Simulation summary

## HfO2 in the tetragonal P42/nmc phase with 3.12% strontium and 6.25% niobium substitution on the cation sublattice, relaxed lattice parameters and positions (zero stress), one Hf29Nb2SrO64 SQS, no configurational averaging
DFT (r2SCAN) results
remark: the same calculation in r2SCAN+rVV10 missed its lab check; the tetragonal cell is distorted, and is tetragonal only on average
energy relative to the polar Pca21 phase: 45.5 meV per formula unit

## ZrO2 in the tetragonal P42/nmc phase with 3.12% magnesium and 3.12% molybdenum substitution on the cation sublattice, relaxed lattice parameters and positions (zero stress), one Zr30MgMoO64 SQS, no configurational averaging
HSE06 on r²SCAN+rVV10 geometries results
remark: the same calculation in r2SCAN+rVV10 missed its lab check
energy relative to the polar Pca21 phase: 9.5 meV per formula unit

## HfO2:Y,V (6.25 and 6.25 cat%, respectively) in the monoclinic P21/c phase, relaxed lattice parameters and positions (zero stress), one Hf28Y2V2O64 SQS, no configurational averaging
DFT-LDA results
remark: not checked against measurements
energy relative to the polar Pca21 phase: -41.1 meV per formula unit

## ZrO2 in the tetragonal P42/nmc phase with 6.25% yttrium and 3.12% molybdenum substitution on the cation sublattice, relaxed lattice parameters and positions (zero stress), one Zr29Y2MoO64 SQS, no configurational averaging
HSE06 on r²SCAN+rVV10 geometries results
remark: the same calculation in r2SCAN+rVV10 missed its lab check
energy relative to the polar Pca21 phase: 2.0 meV per formula unit

## monoclinic (P21/c) Hf0.25Zr0.75O2 with Y on 6.25% of the cation sites and compensating vacancies on 1.56% of the O sites, stress-free, one quasi-random Zr23Hf7Y2O63 cell
r²SCAN+rVV10 results
remark: not checked against measurements
energy relative to the polar Pca21 phase: -27.6 meV per formula unit

## Eu-substituted m-phase ZrO2 (P21/c) with a Eu cation fraction of 6.25% and a compensating O-vacancy fraction of 1.56%, relaxed lattice parameters and positions (zero stress), one Zr30Eu2O63 SQS, no configurational averaging
DFT-LDA results
remark: not checked against measurements
energy relative to the polar Pca21 phase: -24.8 meV per formula unit

## t-Hf0.5Zr0.5O2 (space group P42/nmc) co-doped with 3.12% La and 3.12% Gd on cation sites plus 1.56% compensating V_O per O site, relaxed lattice parameters and positions (zero stress), one Hf15Zr15LaGdO63 SQS, no configurational averaging
DFT (PBEsol) results
remark: the same calculation in r2SCAN+rVV10 missed its lab check; the tetragonal cell is distorted, and is tetragonal only on average
energy relative to the polar Pca21 phase: 16.1 meV per formula unit

## lanthanum and cerium co-doped monoclinic Hf0.5Zr0.5O2 (P21/c) on 6.25% and 3.12% of cation sites respectively, with 1.56% of O sites vacant for charge compensation, relaxed lattice parameters and positions (zero stress), one Zr15Hf14La2CeO63 SQS, no configurational averaging
DFT-LDA results
remark: not checked against measurements
energy relative to the polar Pca21 phase: -10.9 meV per formula unit

## ZrO2 in the tetragonal P42/nmc phase with 6.25% magnesium and 6.25% tungsten substitution on the cation sublattice, relaxed lattice parameters and positions (zero stress), one Zr28Mg2W2O64 SQS, no configurational averaging
DFT-LDA results
remark: the same calculation in r2SCAN+rVV10 missed its lab check; the tetragonal cell is distorted, and is tetragonal only on average
energy relative to the polar Pca21 phase: 9.7 meV per formula unit

## antipolar o-Hf0.5Zr0.5O2 (Pbca) with 6.25% of cation sites occupied by Sr and 6.25% by W, relaxed lattice parameters and positions (zero stress), one Hf14Zr14Sr2W2O64 SQS, no configurational averaging
HSE06 on r²SCAN+rVV10 geometries results
remark: not checked against measurements
energy relative to the polar Pca21 phase: -7.1 meV per formula unit

## antipolar o-Hf0.5Zr0.5O2 (Pbca) with 3.12% of cation sites occupied by Mg and 3.12% by W, relaxed lattice parameters and positions (zero stress), one Hf15Zr15MgWO64 SQS, no configurational averaging
r²SCAN+rVV10 results
remark: not checked against measurements
energy relative to the polar Pca21 phase: -16.1 meV per formula unit

## ZrO2 in the tetragonal P42/nmc phase with 3.12% lanthanum and 3.12% vanadium substitution on the cation sublattice, relaxed lattice parameters and positions (zero stress), one Zr30LaVO64 SQS, no configurational averaging
DFT (r2SCAN) results
remark: the same calculation in r2SCAN+rVV10 missed its lab check
energy relative to the polar Pca21 phase: -4.5 meV per formula unit

## Pbca Hf0.5Zr0.5O2 doped with 6.25% La on the cation sublattice, with 1.56% charge-compensating plus 1.56% uncompensated vacancies on the O sublattice, relaxed lattice parameters and positions (zero stress), one Hf15Zr15La2O62 SQS, no configurational averaging
r²SCAN+rVV10 results
remark: not checked against measurements
energy relative to the polar Pca21 phase: -8.3 meV per formula unit

## Y-W co-doped Pbcn HfO2 (12.5 cat.% Y, 6.25 cat.% W), relaxed lattice parameters and positions (zero stress), one Hf26Y4W2O64 SQS, no configurational averaging
r²SCAN+rVV10 results
remark: not checked against measurements
energy relative to the polar Pca21 phase: 56.3 meV per formula unit

## tetragonal (P42/nmc) ZrO2 with Sc on 6.25% of the cation sites and H on 3.12% of the anion sites, stress-free, one quasi-random Zr30Sc2O62H2 cell
DFT-LDA results
remark: the same calculation in r2SCAN+rVV10 missed its lab check
energy relative to the polar Pca21 phase: 5.9 meV per formula unit

## tetragonal (P42/nmc) Hf0.5Zr0.5O2:N,F with anion-site concentrations of 1.56% N and 1.56% F, relaxed lattice parameters and positions (zero stress), one Hf16Zr16O62NF SQS, no configurational averaging
HSE06 on r²SCAN+rVV10 geometries results
remark: the same calculation in r2SCAN+rVV10 missed its lab check
energy relative to the polar Pca21 phase: 56.4 meV per formula unit

## Ti-doped t-Hf0.25Zr0.75O2 (P42/nmc, 6.25% Ti on cation sites), relaxed lattice parameters and positions (zero stress), one Zr23Hf7Ti2O64 SQS, no configurational averaging
DFT (PBEsol) results
remark: the same calculation in r2SCAN+rVV10 missed its lab check
energy relative to the polar Pca21 phase: 29.5 meV per formula unit

## yttrium and titanium co-doped monoclinic HfO2 (P21/c) on 12.5% and 6.25% of cation sites respectively, with 3.12% of O sites vacant for charge compensation, relaxed lattice parameters and positions (zero stress), one Hf26Y4Ti2O62 SQS, no configurational averaging
r²SCAN+rVV10 results
remark: not checked against measurements; the polar phase is strongly distorted
energy relative to the polar Pca21 phase: -21.9 meV per formula unit

## monoclinic (P21/c) HfO2 with Sr on 3.12% of the cation sites and Ta on 6.25% of the cation sites, stress-free, one quasi-random Hf29Ta2SrO64 cell
DFT-LDA results
remark: not checked against measurements
energy relative to the polar Pca21 phase: -43.4 meV per formula unit

## Tb-substituted m-phase Hf0.5Zr0.5O2 (P21/c) with a Tb cation fraction of 12.5% and a compensating O-vacancy fraction of 3.12%, relaxed lattice parameters and positions (zero stress), one Hf14Zr14Tb4O62 SQS, no configurational averaging
HSE06 on r²SCAN+rVV10 geometries results
remark: not checked against measurements
energy relative to the polar Pca21 phase: -37.4 meV per formula unit

## tetragonal (P42/nmc) Hf0.5Zr0.5O2 with Y on 12.5% of the cation sites and Mo on 6.25% of the cation sites, stress-free, one quasi-random Hf13Zr13Y4Mo2O64 cell
r²SCAN+rVV10 results
remark: this method missed its lab check; the tetragonal cell is distorted, and is tetragonal only on average
energy relative to the polar Pca21 phase: -12.9 meV per formula unit